A Ga-for-Mg substitution (GaMg) in magnesium oxide MgO in Fm-3m (charge 0, spin 1/2, about Oh symmetry, nucleus: Mg with 6 O at 2.10 to 2.11 Å, 5.16 Å from the atom with the most spin, mean of 24 alike) was studied in DD-PBE0 on HSE06 geometries (remark: this charge is never the stable one; the isotropic part lacks core polarization), where its ²⁵Mg isotropic hyperfine coupling constant equals -0.36 MHz and its ²⁵Mg axial hyperfine parameter b (A∥ = a + 2b) equals -0.03 MHz.